| formula | space group | theory | volume [Å³/atom] |
|---|---|---|---|
| Rh3B2 | R-3c | DFT (r2SCAN) | 11 |
| As3 Sn3 Y10 | P-62m | DFT (r2SCAN) | 26 |
| CoPt(NH3)4(C2O4)2·4H2O | I222 | r2SCAN+U+rVV10 | 9 |
| KAlP | C2/m | DFT (r2SCAN) | 24 |
| C1 Co1 K1 O7 P1 | P-1 | r2SCAN+U | 12 |
| Ag1 Au1 Pd1 Y1 | F-43m | DFT (r2SCAN) | 19 |
| LaMoFe11 | Imm2 | DFT (r2SCAN) | 14 |
| Hg2 Pb1 Rb2 Se4 | C2/m | r2SCAN+rVV10 | 31 |
| Cu4 In7 La3 | C2/m | DFT (r2SCAN) | 23 |
| Cu2 Pb1 S4 Si1 | P3_221 | DFT (r2SCAN) | 20 |
| Sc3Ni2Sn4 | C2/m | DFT (r2SCAN) | 20 |
| Au1 Ca6 Zn5 | Cmmm | DFT (r2SCAN) | 24 |
| Hf1 Zn3 Zr12 | P4/mmm | DFT (r2SCAN) | 21 |
| Be1 Cs1 Gd1 Te3 | Cmcm | r2SCAN+rVV10 | 35 |
| Cu3 Ni2 Pd4 | C2/m | DFT (r2SCAN) | 13 |
| Fr2 I6 Np1 | Fm-3m | r2SCAN+U | 49 |